Computed values

Q: What does phonons at Γ and the response to a field (r2SCAN+U) give for tetragonal SrCu₂O₂ in I4₁/amd, tetragonal?
A: The ε_static as supplied to AMSET is 12.6 and the effective polar optical phonon energy is 31 meV.

Q: What does r2SCAN give for cubic Y₂AuAl in Fm3̄m, cubic?
A: The K0 is 78 GPa.

Q: What does r2SCAN+U give for cubic CuGa₅O₈ in F4̄3m, cubic (remark: without scattering by electrons)?
A: The lattice thermal conductivity along the a axis at 300 K from the Boltzmann transport equation with r2SCAN+U is 6.15 W m⁻¹ K⁻¹, the b-axis κL at 300 K from the phonon BTE with r2SCAN+U is 6.15 W m⁻¹ K⁻¹, the κph ∥ c (300 K, BTE, r2SCAN with Hubbard U) is 6.15 W m⁻¹ K⁻¹, the lattice thermal conductivity along the most conductive direction at 300 K (BTE, r2SCAN+U) is 6.15 W m⁻¹ K⁻¹ and the r2SCAN+U BTE mean phonon thermal conductivity at 300 K neglecting phonon-isotope scattering is 6.18 W m⁻¹ K⁻¹.

Q: What does HSE06+D3 give for rhombohedral Sn₃Se₄ in R3̄m, rhombohedral?
A: The mass per unit volume is 6.35 g cm⁻³ and the ΔE vs. competing phases is 57 meV atom⁻¹.

Q: What does r2SCAN give for hexagonal LuMn₆AlGe₅ in P6̄m2, hexagonal?
A: The atomic volume is 15.0 Å^3/atom.

Task: estimate the r2SCAN result for orthorhombic Na₂SiSe₃ in Cmc2₁, orthorhombic.
Answer: calculated energy gap 2.72 eV

Q: What does G₀W₀@r2SCAN, with spin-orbit coupling where it matters, at 300 K give for tetragonal Ga₄SnSb₂Se in I4̄2m, tetragonal?
A: The m*_DOS (electrons, G0W0) is 0.05 m_0.

Task: estimate the r2SCAN, with a whole hole result for orthorhombic BaCdO₂ in Pnma, orthorhombic (element: O, hole: whole).
Answer: O K-edge E0 (first inflection, FCH) 530.1 eV, O K-edge first-peak energy with a full core hole 535.4 eV, O K-edge XANES first-peak cross section (full core hole) 0.811 Mb and position of the oxygen K-edge absorption maximum in the full core-hole (FCH) approximation 535.4 eV

Q: What does Meep, on r2SCAN with the gap of HSE06 give for monoclinic Sc₂GeO₅ in C2/c, monoclinic (gap: HSE06, wavelength: 365, pitch: 164, height: 372)?
A: The flat-lens zone efficiency at λ = 365 nm is 61.5 %.

Task: estimate the r2SCAN result for rhombohedral HoIr₃Ge₇ in R3̄c, rhombohedral (remark: only rough, in a semimetal).
Answer: intermediate-to-maximum principal plasma frequency ratio 1

Q: What does PBEsol, with the gap widened to HSE06's give for delafossite AgAlO₂ in R3̄m, rhombohedral?
A: The high-frequency dielectric constant with the band gap corrected to the HSE06 value is 5.1 and the static dielectric constant with the band gap corrected to the HSE06 value is 9.7.

Q: What does r2SCAN give for tetragonal Co₂Ni₃ in I4/mmm, tetragonal?
A: The mass per unit volume is 9.17 g cm⁻³, the ΔE vs. competing phases is 8 meV atom⁻¹ and the density of states at the Fermi level is 0.73 per eV per atom.
Experimentally, Co0.4Ni0.6 (alloy, Fm-3m) has a density of 9 g/cm³ (film, electrodeposited).

Task: estimate the Meep, on r2SCAN result for La5Cu2Au3Al15 in I4mm.
Answer: wire-grid polarization extinction ratio (PER) at 193 nm 10.5 dB and transmittance of the wire-grid polarizer at 193 nm 27 %

Q: What does OFR2 give for cubic Fe₁₃Ge₃ in Pm3̄m, cubic?
A: The maximum on-site magnetic moment is 2.52 μB, the μ_0M_s is 1.76 T, the modulus of the electron spin polarization P(EF) is 35 % and the FM stabilisation energy against the most favourable competing order is 56 meV per magnetic atom.

Q: What does r2SCAN with independent particles and HSE06's gap, at 589 nm give for orthorhombic ZnInAlO₄ in Cmcm, orthorhombic?
A: The refractive-index anisotropy Δn at 589 nm (when below the direct energy gap) is 0.028 and the real part of the refractive index at 589 nm (provided the direct gap exceeds the photon energy) is 1.87.

Q: What does PBEsol give for 3R-CuScO₂?
A: The K0 is 149 GPa.

Task: estimate the r2SCAN+rVV10 result for Sr2ZnS3 in Pnma.
Answer: mass per unit volume 4.00 g cm⁻³, ΔE vs. competing phases 29 meV atom⁻¹ and E_coh per atom 4.41 eV/atom

Q: What does r2SCAN, from the Fermi surface give for β-Ti₃Au in Pm3̄n, cubic?
A: The mean intraband plasma frequency is 2.56 eV.

Task: estimate the HSE06 result for triclinic La₄Bi₂O₉ in P1, triclinic.
Answer: E_form -2.68 eV/atom

Q: What does HSE06 give for wolframite InTaO4 in P2/c?
A: The optical permittivity ε_opt is 4.24, the wavenumber of the lowest optical phonon at the Γ point is 109 1/cm and the top of the phonon spectrum at Γ with the LO–TO correction applied is 831 1/cm.

Q: What does HSE06+D3 give for monoclinic Cu₂ZnSiSe₂S₂ in C2, monoclinic?
A: The calculated minimum direct band gap is 2.24 eV, the mass per unit volume is 4.85 g cm⁻³ and the ΔE vs. competing phases is 10 meV atom⁻¹.

Q: What does r2SCAN give for monoclinic BaGa₄O₇ in C2/c, monoclinic?
A: The r2SCAN-BTE κl ∥ a at 300 K is 3.99 W m⁻¹ K⁻¹, the lattice contribution to the thermal conductivity along b at 300 K (Boltzmann transport, r2SCAN meta-GGA) is 3.70 W m⁻¹ K⁻¹, the c-axis lattice thermal conductivity at 300 K from the Boltzmann transport equation with r2SCAN is 6.09 W m⁻¹ K⁻¹, the phonon mean free path at 50% cumulative lattice thermal conductivity at 300 K (BTE, r2SCAN) is 54.9 nm, the mean κ_lat at 300 K with no phonon–isotope scattering (r2SCAN phonon BTE) is 4.64 W m⁻¹ K⁻¹ and the four-phonon scattering fraction for heat-carrying modes at 300 K from the Boltzmann transport equation with r2SCAN is 12.3 %.

Task: estimate the r2SCAN result for the (0001) face of ilmenite-type MgSnO₃.
Answer: specific surface energy 1.06 J m⁻²

Q: What does r2SCAN+U+rVV10 give for the (010) face of triclinic NiV₂O₆?
A: The E_vac − E_VBM is 7.76 eV.